r²SCAN run on InGa2AlSb4 (Cm) finished: heat of formation = -0.23 eV atom⁻¹
PBEsol run on monoclinic Si2GeGa (Cm, monoclinic) (remark: doubtful) finished: average band velocity magnitude at E_F = 8.522 10⁵ m/s
PBEsol run on orthorhombic KSe (Cmce, orthorhombic) finished: density = 2.925 g cm⁻³, avg. NN distance r_NN = 2.825 Å, length of lattice vector a = 8.754 Å, lattice parameter b = 9.172 Å, cell parameter along the c axis = 6.679 Å, K-site bond length averaged over the 6 nearest neighbours = 3.300 Å
HISS run on rhombohedral YZnPO (R-3m, rhombohedral), under +6.75% shear between [1-100] and [11-20] finished: lowest Γ-point phonon frequency excluding acoustic modes (imaginary reported as negative) = 89.48 1/cm